Computed values

crystal, symmetry, system, method, result
Mg2LaCo9, "C2/m, #12", "neutral La-on-Mg antisite defect, 36-atom supercell", DFT-PBEsol, density of states within about 0.4 eV of the Fermi level 1.260 states/eV per atom; spin polarisation near the Fermi level -61.47 %; net spin moment of the cell 35.5 μB; largest spin moment on one atom 1.478 μB
Sc4Sn2N, "I4/mmm, #139", -, BEEF-vdW, density of states within about 0.4 eV of the Fermi level 0.677 states/eV per atom
BaIrSnGe, "P4/nmm, #129", "Pt replacing Ir, 1/8 substitution", r2SCAN+D3(BJ), density of states within about 0.4 eV of the Fermi level 0.436 states/eV per atom
PtNi2Cu5, "Pbam, #55", "Ag replacing Pt, 1/4 substitution", r2SCAN+SOC, density of states within about 0.4 eV of the Fermi level 0.736 states/eV per atom
Ti3Ta2NbRu6, "I4mm, #107", "neutral Ru-site vacancy (site 1 of 3), 24-atom supercell", DFT-PBEsol, density of states within about 0.4 eV of the Fermi level 0.779 states/eV per atom
U2Co3Si, "P6_3/mmc, #194", -, rVV10, density of states within about 0.4 eV of the Fermi level 1.525 states/eV per atom; spin polarisation near the Fermi level 10.08 %; largest spin moment on one atom 0.347 μB
CaRuPb2O6, P21/c, "neutral O vacancy (site 1 of 3), 40-atom cell", N12, density of states within about 0.4 eV of the Fermi level 0.383 states/eV per atom; spin polarisation near the Fermi level 8.87 %; net spin moment of the cell 8.335 μB; largest spin moment on one atom 1.390 μB
YCu3Al2, "P6/mmm, #191", "neutral Al-site vacancy, 54-atom supercell", rVV10, density of states within about 0.4 eV of the Fermi level 0.483 states/eV per atom